DFT results

| Crystal | Symmetry | System | Method | Remark | Quadrupole coupling constant e²qQ/h of ⁷⁵As [MHz] | Site spin magnetisation (Voronoi-cell integration) [electrons] |
|---|---|---|---|---|---|---|
| zinc-blende GaAs | F-43m | interstitial C, charge +1, spin 1/2, about C2v symmetry, nucleus: As with 4 Ga at 2.43 to 2.46 Å, 5.55 Å from the atom with the most spin, mean of 4 alike | r2SCAN on HSE06 geometries | - | 6.27 | 0.012 |
| 4H-CSi | - | As–O complex (As_Si–O_i), 4H polytype, charge 0, spin 1/2, on the quasi-cubic site of Si, about C1 symmetry, nucleus: As with 4 C at 1.89 to 1.92 Å, part of the defect, 3.66 Å from the atom with the most spin | DD-PBE0 on HSE06 geometries | this charge is never the stable one; probably depends on the cell's size | -27.0 | 0.009 |
| low quartz (O2Si) | - | As–F complex (As_Si–F_O), charge +1, spin 1/2, about C1 symmetry, nucleus: As with 3 O at 1.69 to 1.72 Å, part of the defect and with the most spin | DD-PBE0 on HSE06 geometries | this charge is never the stable one | -31.5 | 0.427 |